Computed values

PBEsol gives the point defect Al_{Zn} (site 1 of 3) in HgZn₃Te₄ in No. 156 (doped with 16.7% aluminum) a calculated energy of the lowest unoccupied state relative to the highest occupied state of 0.000 eV.